Simulation summary

Calculations on a (110)-oriented tetragonal Zr5TiZn4 surface (P4/mmm) (d_slab = 9.2 Å) with r2SCAN+rVV10 yield a work function of 4.12 eV.

With BEEF-vdW, we obtain for Ag incorporated on the Zr sublattice in orthorhombic SrZrO3 (Pnma) (1-in-8 replacement) (remark: doubtful) a net spin moment of the cell of 0.112 μB and a largest spin moment on one atom of 0.036 μB.

Calculations on a neutral vacant Zn site (site 2 of 7) in monoclinic HgZn7SeTe7 (Pm) (periodic cell with 32 atoms) with r2SCAN meta-GGA yield a mean outward shift of the defect site's first shell of neighbours of -0.136 Å and a largest shift of a host atom of 0.208 Å.

With r2SCAN meta-GGA, we obtain for a (110)-oriented cubic Cs2NaTiBr6 surface (Fm-3m) (d_slab = 7.7 Å) an electron affinity of 4.02 eV.